Calculated properties

compound & symmetry & observed & functional & formation energy per atom [eV per atom] \\
\hline
Co2As & Amm2 & Co2As (phase not stated): formation enthalpy = -39.7 kJ/mol (298.15 K) & DFT-r2SCAN & 0.00 \\